orthorhombic Bi₄YLa₃ (Cmmm) / MACE-MPA-0 (machine-learned potential) / formation energy -1.0 eV/atom
tetragonal Mn₂Sr₂OTe₂F₂ (I4/mmm), at the lattice parameters of Sr₂Mn₂OSe₂F₂ / PBEsol+DMFT / maximum PM-phase persistent d-shell moment 4.747 Bohr magnetons / largest instantaneous d-shell magnetic moment 4.773 Bohr magnetons
TiPtSi (F-43m) / PBEsol+DMFT / maximum PM-phase persistent d-shell moment 0.000 Bohr magnetons / largest instantaneous d-shell magnetic moment 1.574 Bohr magnetons
orthorhombic Ag₅Co (Cmmm) / EAM (force field) (remark: not the ground state; without LO-TO splitting) / highest-frequency Γ mode without LO–TO splitting 191 cm⁻¹